Calculated properties

SrTl in #221, (110) facet, 8.5 Å slab
functional: r2SCAN+D3(BJ)
DOS within ~0.2 eV of EF: 0.770 states/eV per atom

Ag3Cu2La2 in #12, Au_Ag (11-fold site), substituted fraction x = 1/12
functional: r2SCAN+SOC
remark: doubtful: it includes the strain energy of another functional's geometry
substitution energy E_sub: -0.89 eV

Au2InLa3Mg3 in #189
functional: DFT-PBEsol
DOS within ~0.2 eV of EF: 0.775 states/eV per atom
shear modulus (VRH average): 22.64 GPa
VRH Young's modulus: 60.11 GPa
elastic stiffness constant C11: 76.39 GPa
elastic stiffness constant C12: 36.75 GPa
elastic stiffness constant C13: 54.79 GPa

Cr3GaSe8Ti in #160
functional: r2SCAN+rVV10
max. atomic spin moment ms: 2.983 μ_B